Calculated properties

Formula, Symmetry, Case, Functional, Remark, Result
CuPt-ordered AlGaAs₂, -, -, r2SCAN+D3(BJ), -, computed VBM–CBM gap 1.36 eV
SnGeSe₄, I-4, (1+1) SL, r2SCAN meta-GGA, -, strong-absorption edge at α = 10 × 10⁴ cm⁻¹ 2.326 eV; reflectance at 589 nm 28.45 %; n(589 nm) 3.282; k (589 nm) 0.115; n(193 nm) 1.855; k (193 nm) 1.845
ST12 Ge, -, -, HSEsol, -, computed VBM–CBM gap 0.93 eV
Rh4CuAl3, Pmmm, -, r2SCAN meta-GGA, -, a 2.971 Å; lattice parameter b 4.194 Å; c-axis lattice parameter 8.389 Å; ρ 8.834 g cm⁻³; average nearest-neighbor distance 2.542 Å; average bond length from Rh to its 8 closest atoms 2.570 Å
Nb2Co4AlGa, P4/nmm, 2 + 2 superlattice, DFT (PBEsol), -, ρ 8.449 g cm⁻³; average nearest-neighbor distance 2.543 Å; a 4.159 Å; c-axis lattice parameter 11.78 Å; average bond length from Ga to its 8 closest atoms 2.550 Å; average bond length from Al to its 8 closest atoms 2.546 Å
SnGeO₄, Cmmm, -, DFT (PBEsol), -, volume per atom 10.8 Å^3/atom
TiCo₂AsP, P-3m1, (2+2) SL, SevenNet-l3i5 (machine-learned potential), -, bulk modulus B0 151 GPa
Ir2Co2SiGe, P4mm, 1 + 1 superlattice, r2SCAN meta-GGA, "doubtful: the cells may be in different spin or electronic states, so their differences needn't come from the stated change", reflectance at 589 nm 53.71 %; n(589 nm) 3.479; k (589 nm) 3.162; n(193 nm) 1.956; k (193 nm) 2.115